formula; space group; functional; result; measured
PbZnF6; R-3; r2SCAN; "D_calc 5.81 g cm⁻³; energy relative to the most stable decomposition products -44 meV atom⁻¹; cohesive energy 3.49 eV atom⁻¹"; -
SrNi4ZnSi3 (strontium nickel zinc silicide); Cmcm; r2SCAN; "D_calc 5.97 g cm⁻³; energy relative to the most stable decomposition products 33 meV atom⁻¹; cohesive energy 4.48 eV atom⁻¹; total density of states (TDOS) at EF 0.55 per eV per atom"; -
intermetallic ZrNi2Al3; P6/mmm; r2SCAN; "D_calc 5.50 g cm⁻³; energy relative to the most stable decomposition products 56 meV atom⁻¹; cohesive energy 4.92 eV atom⁻¹; total density of states (TDOS) at EF 0.39 per eV per atom"; -
spinel Cu2GeO4; I41/amd; r2SCAN; "D_calc 5.79 g cm⁻³; cohesive energy 4.47 eV atom⁻¹"; -
Na5In2Te6; Cmc21; r²SCAN+rVV10; "D_calc 4.59 g cm⁻³; energy relative to the most stable decomposition products -14 meV atom⁻¹; cohesive energy 2.86 eV atom⁻¹"; -
Cs2ZrCl6; Fm-3m; PBE; "D_calc 3.03 g cm⁻³; energy relative to the most stable decomposition products -132 meV atom⁻¹; cohesive energy 3.86 eV atom⁻¹"; density 3.33 g/cm³ (cubic)
NbFe3B2 (niobium iron boride); P6/mmm; PBE; "D_calc 7.69 g cm⁻³; cohesive energy 6.05 eV atom⁻¹"; -
NiS2O7; P21; PBE; "D_calc 2.88 g cm⁻³; energy relative to the most stable decomposition products -42 meV atom⁻¹; cohesive energy 4.39 eV atom⁻¹"; -
Sr3Ga2P4 (strontium gallium phosphide); C2/c; r²SCAN+rVV10; "D_calc 3.94 g cm⁻³; energy relative to the most stable decomposition products -15 meV atom⁻¹; cohesive energy 3.96 eV atom⁻¹"; density 3.931 g/cm³ (monoclinic, single crystal, 200 K, X-ray density)
HfWC2 (hafnium tungsten carbide); P6_3/mmc; PBE; "D_calc 14.21 g cm⁻³; cohesive energy 8.15 eV atom⁻¹; total density of states (TDOS) at EF 0.03 per eV per atom"; -
orthorhombic PdSe2; Pbca; r²SCAN+rVV10; "D_calc 6.69 g cm⁻³; energy relative to the most stable decomposition products 9 meV atom⁻¹; cohesive energy 3.60 eV atom⁻¹"; density 6.77 g/cm³ (distorted pyrite-type orthorhombic)
CsMgSbAs; I4/mmm; r²SCAN+rVV10; "D_calc 4.38 g cm⁻³; energy relative to the most stable decomposition products 100 meV atom⁻¹; cohesive energy 2.68 eV atom⁻¹; total density of states (TDOS) at EF 0.66 per eV per atom"; -
FeAlO(PO4); P2_1/c; r²SCAN+U; "D_calc 3.14 g cm⁻³; energy relative to the most stable decomposition products -4 meV atom⁻¹"; FeAlO(PO4) (monoclinic): density 3.14 g/cm³ (calculated from X-ray cell)
Co9O10 (cobalt oxide); C2; r²SCAN+U; "D_calc 4.90 g cm⁻³; energy relative to the most stable decomposition products 110 meV atom⁻¹"; -
La4Sn2ICl3; P3m1; r²SCAN+rVV10; "D_calc 5.16 g cm⁻³; energy relative to the most stable decomposition products 29 meV atom⁻¹; cohesive energy 4.74 eV atom⁻¹"; -
Li2BaP2O7; Cmm2; r2SCAN; "D_calc 3.78 g cm⁻³; energy relative to the most stable decomposition products 101 meV atom⁻¹; cohesive energy 5.32 eV atom⁻¹"; -